Calculated properties

ordered In0.25Al0.75P0.5As0.5 (P3m1), neutral Al on the In site, 72 atoms per supercell by r2SCAN meta-GGA => mean outward shift of the defect site's first shell of neighbours -0.139 Å, largest shift of a host atom 0.160 Å
Fe2Ni4PdPt (P4/mmm), neutral Pt monovacancy, 32 atoms per supercell by r2SCAN meta-GGA => mean outward shift of the defect site's first shell of neighbours -0.058 Å, largest shift of a host atom 0.098 Å
CoNi5Pd (I4mm), neutral Pd on the Ni site (site 5 of 5), 35 atoms per supercell by DFT (PBEsol) => mean outward shift of the defect site's first shell of neighbours 0.049 Å, largest shift of a host atom 0.063 Å
Pd6AuAg (P4/mmm), neutral Pd-on-Ag antisite, 32-atom cell by r2SCAN meta-GGA => mean outward shift of the defect site's first shell of neighbours -0.015 Å, largest shift of a host atom 0.017 Å
AgLa2Si3 (Fmmm), neutral Ag on the Si site (site 2 of 2), 24 atoms per supercell by r2SCAN meta-GGA => mean outward shift of the defect site's first shell of neighbours 0.093 Å, largest shift of a host atom 0.127 Å
GaIn2P3 (R3), neutral P monovacancy (site 1 of 4), 24 atoms per supercell by r2SCAN meta-GGA => mean outward shift of the defect site's first shell of neighbours -0.329 Å, largest shift of a host atom 0.351 Å
ordered Sn0.2Ge0.8Se0.8Te0.2 (Cm), neutral Ge monovacancy (site 4 of 4), 30 atoms per supercell by DFT (PBEsol) => mean outward shift of the defect site's first shell of neighbours 0.082 Å, largest shift of a host atom 0.160 Å
CaMoO6Sc2 (R3), neutral Sc on the Mo site, 40 atoms per supercell by r2SCAN meta-GGA => mean outward shift of the defect site's first shell of neighbours 0.067 Å, largest shift of a host atom 0.107 Å